At the DFT (LDA) level, a sheet of Ge₂SeTe (-0.75% in-plane biaxial strain) (remark: doubtful) shows an EA of 3.75 eV.
At the rev-vdW-DF2 level, a sheet of Pb₂SeTe shows an EA of 3.71 eV.
At the rev-vdW-DF2 level, a sheet of WMo₂S₆ shows an EA of 4.34 eV.
According to HSE12, a sheet of Sn₂SeTe has an EA of 3.42 eV.
According to DFT-r2SCAN, a sheet of Pb₂SSe (-1.6% in-plane biaxial strain) (remark: doubtful) has an EA of 2.61 eV.
According to PBEsol+D3(BJ), a sheet of InSe (+0.8% uniaxial strain along a shortest lattice vector) has an EA of 4.21 eV.
At the DFT-PBEsol level, a sheet of WMoO₆ (+0.8% in-plane biaxial strain) (remark: doubtful) shows an EA of 6.94 eV.
At the HSE06@PBE level, a sheet of SnPbSe2 (on the lattice of SnHgSe2) (remark: doubtful) shows an EA of 4.90 eV.
According to revTPSS, a sheet of Sb4SSeTe4 (remark: doubtful) has an EA of 4.15 eV.
At the DFT-PBEsol level, a sheet of InSbGeTe4 (remark: doubtful) shows an EA of 4.41 eV.
At the DFT-PBEsol level, a sheet of CdCl₂ shows an EA of 3.91 eV.
According to DFT-r2SCAN, a sheet of SnS₂ has an EA of 5.15 eV.
At the DFT-PBEsol level, a sheet of ZrNI shows an EA of 4.01 eV.
At the DFT-r2SCAN level, a sheet of BiSbSeTe₂ (remark: doubtful) shows an EA of 4.78 eV.
At the DFT-r2SCAN level, a sheet of CrOCl (uniaxial strain of -1% in the sheet plane, transverse to the shortest primitive vector) shows an EA of 4.92 eV.
At the DFT-r2SCAN level, a sheet of Sb₂S₃ shows an EA of 4.08 eV.